With r2SCAN+rVV10, we obtain for Ge_{B} in RbBC₄N₄ (I4₁/a, No. 88) (1/4 substitution) (remark: doubtful: the cell's symmetry or starting geometry may have kept it from a lower structure) a largest spin moment on one atom of 0.073 μB.
Calculations on VPt2S3Se3 (Cm) with HSE06+D3(BJ) yield a largest spin moment on one atom of 1.297 μB.
With r2SCAN, we obtain for the (11-20) surface of YVN₂ (P6₃/mmc, No. 194) (t_film = 7.7 Å) (remark: doubtful) a largest spin moment on one atom of 1.134 μB.
Calculations on kieserite-type H₂CoSO₅ with vdW-DF-cx yield a largest spin moment on one atom of 2.584 μB.
Calculations on the (110) surface of NpO2 (Fm-3m) (9.4 Å film) with TASK yield a largest spin moment on one atom of 3.234 μB.
Calculations on P_{Te} in Sr₂OTe (P4/nmm, No. 129) (1/8 substitution) with HISS (remark: doubtful: differences from other cells or methods may come from unequal k-meshes, smearings or other settings) yield a largest spin moment on one atom of 0.704 μB.
With HSE06, we obtain for the (110) surface of Mn2As2O7 (C2/m) (5.2 Å film) (remark: not the ground state; doubtful: the result may have an error that comes from the set-up or the analysis) a largest spin moment on one atom of 4.377 μB.
Calculations on a free-standing 2D crystal of Hf₂Ti₂VSe₁₀ (C2/m, No. 12) (1-layer) with HSE06+D3(BJ) yield a largest spin moment on one atom of 1.779 μB.
With PBEsol+SOC, we obtain for a free-standing 2D crystal of CuC₄N₂H₄Cl₂ (C2/m, No. 12) (1-layer) a largest spin moment on one atom of 0.514 μB and a largest orbital moment on one atom, in size of 0.022 μB.
Calculations on the (11-20) surface of beta-HCoO₂ (t_film = 11.4 Å) with PBEsol+U yield a largest spin moment on one atom of 3.105 μB.
With r2SCAN+rVV10, we obtain for Ba₃FeO₄ (R-3c, No. 167) a largest spin moment on one atom of 3.204 μB.
With PBEsol, we obtain for CsRbVF₂Br₄ (I-4m2, No. 119) a largest spin moment on one atom of 0.929 μB and an energy of mixing from Rb2VF2Br4 and Cs2VF2Br4 in the I4/mmm structure of 3.033 meV/atom.
Calculations on FeB₂O₄ (C2/c, No. 15) with AK13 (remark: not the ground state) yield a largest spin moment on one atom of 3.702 μB.
Calculations on MnCr₂Se₄ (Fd-3m, No. 227) with r2SCAN yield a largest spin moment on one atom of 4.331 μB.
Calculations on MgPdCuO₄ (Imma, No. 74) with SCAN+rVV10 yield a largest spin moment on one atom of 0.672 μB.
Calculations on In₄Ta₄CO₁₅ (P1, No. 1) with PBEsol yield a largest spin moment on one atom of 1.086 μB.